Calculated properties

compound	symmetry	system	method	remark	γ_surf [J m⁻²]
Pd-Ni-Zn compound Pd2Ni2Zn3	R-3m	(10-11) surface, 7.0 Å slab	HSE06	doubtful: it includes the strain energy of another functional's geometry	1.50
YAlC (yttrium aluminum carbide)	Cmcm	(110) surface, 13.0 Å slab	HSE06	doubtful: it includes the strain energy of another functional's geometry	2.25
Ti-Al compound TiAl	R-3m	(0001) surface, 9.1 Å slab	LDA	doubtful: it includes the strain energy of another functional's geometry	0.86
Ag-Al compound Ag2Al	Cm	(010) surface, 7.3 Å slab	PBEsol	-	1.18
CoNi3Si4 (cobalt nickel silicide)	Pmc21	(110) surface, 8.5 Å slab	r2SCAN	-	2.23
Hf3N4	C2/m	(001) surface, 10.8 Å film	PBEsol	-	1.42
SrPtGa3	I4mm	(100) surface, 10.9 Å film	PBEsol	-	1.02
Al2BP2As	P3m1	(11-20) surface, 9.2 Å film	HSE06	doubtful: it includes the strain energy of another functional's geometry	0.84
Zr-Ti-Nb compound ZrTi2Nb6	C2/m	(100) surface, 9.6 Å slab	PET-MAD-S 1.6 (machine-learned potential)	-	2.57
MgPb2Sn2S5	R3m	(11-20) surface, 6.0 Å film	r2SCAN	-	0.44
Nb-Ir compound NbIr	Pmma	(001) surface, 4.8 Å slab	PBEsol	-	2.31
Pb5S3Se2(100) slab	C2/m	12.2 Å slab	HSE06	-	0.34
SrV2O6	C2/c	(001) surface, 5.6 Å film	HSE06	doubtful: it includes the strain energy of another functional's geometry	0.36
La2LuScO6 (lanthanum lutetium scandium oxide)	P-6m2	(11-20) surface, 3.8 Å slab	r²SCAN+D3(BJ)-ATM	-	1.13
La2InGe	Amm2	(010) surface, 9.2 Å film	MACE-MPA-0 (machine-learned potential)	-	0.88
chalcopyrite CuGaTe2(110) slab	I-42d	8.5 Å slab	r2SCAN	doubtful: it includes the strain energy of another functional's geometry	0.37
CsInVCl6	P312	(11-20) surface, 9.8 Å film	r2SCAN	not the ground state; doubtful: the cell's symmetry or starting geometry may have kept it from a lower structure	0.33
Hf2NiSi2 (hafnium nickel silicide)	P4/mbm	(100) surface, 9.2 Å slab	HSE06	doubtful: it includes the strain energy of another functional's geometry	2.18
NiAuSn6	R-3	(10-10) surface, 5.5 Å film	TM	doubtful: it includes the strain energy of another functional's geometry	0.57
WTaAs3 (tungsten tantalum arsenide)	C2/m	(100) surface, 16.6 Å slab	HSE12s	doubtful: it includes the strain energy of another functional's geometry	0.75
Ca-Rh-Al compound Ca2RhAl3	P63/mmc	(10-10) surface, 14.4 Å slab	PBEsol	-	1.01
epsilon-FeSi	P213	(001) surface, 8.8 Å film	PBEsol	doubtful	2.58
In4S3Se3	C2	(100) surface, 19.6 Å film	TM	doubtful: it includes the strain energy of another functional's geometry	0.43
Pt-Pd-Zn compound Pt5PdZn4	P4/mmm	(110) surface, 7.9 Å slab	HISS	doubtful: it includes the strain energy of another functional's geometry	1.77
LaScPt2Ge2 (lanthanum scandium platinum germanide)	P-3m1	(10-10) surface, 15.1 Å slab	BEEF-vdW	doubtful: it includes the strain energy of another functional's geometry	1.49
Mg2CuNiGe2 (magnesium copper nickel germanide)	Ibam	(010) surface, 6.2 Å slab	r²SCAN+rVV10	-	1.03
monoclinic Ba2BiSbO6(010) slab	-	9.0 Å slab	SevenNet-0+D3(BJ) (machine-learned potential)	-	1.13
Mo2CSi(11-20) slab	P-6m2	5.9 Å slab	r²SCAN+SOC	-	2.43
Ta2WMoP4 (tantalum tungsten molybdenum phosphide)	P-6m2	(11-20) surface, 8.1 Å slab	PBEsol	-	2.73
CaMn4Ge6 (calcium manganese germanide)	I-42m	(001) surface, 13.1 Å slab	HSE06	doubtful: it includes the strain energy of another functional's geometry	0.76
PtSbAs(001) slab	P213	9.3 Å slab	revTPSS	doubtful: it includes the strain energy of another functional's geometry	0.99
RbK2NbO4	I-42m	(100) surface, 14.8 Å film	HSE06	doubtful: it includes the strain energy of another functional's geometry	0.41